| Crystal | System | Functional | Remark | Result |
|---|---|---|---|---|
| zircon-type hafnium silicate | substitutional vanadium on the Hf site, charge-state-specific ground-state geometry | DD-r²SCAN | the supercell may bias an open shell's anisotropy; not checked against measurements | lowest of the three principal elastic dipole components, charge -1, Fermi level pinned to the VBM (positive = lattice dilation) -6.2 eV; intermediate principal component of the defect elastic dipole in charge state -1, Fermi energy at the valence-band maximum, positive for a defect that expands the host -3.8 eV; highest elastic dipole principal value for the defect with charge -1, Fermi level at the top of the valence band (expansion positive) 1.2 eV |
| H + Al(C2H5)3 → H2 + Al(CH3CH)(C2H5)2 (abstraction, gas phase) | - | r²SCAN-D4//ωB97X-D3(BJ) | the same calculation in ωB97M-V missed its lab check on activation energies | ΔH‡ (298 K, doublet path, vs. separated reactants) -13.3 kJ mol⁻¹ |